[r2SCAN] asymmetric high-angle Σ27 GB in fcc Cu (35.4°) with (1 -4 1) and (-11 -4 5) terminating planes and interstitial C, position 1 in the MLIP stability order of 65 sites (most stable = 1), coverage of 1.23 solute atoms per nm² (remark: the solute changed the boundary's structure): minimum C-Cu internuclear distance = 2.02 Å, Bader charge qB of the C impurity = -1.04 e, C solute Voronoi volume = 7.7 Å³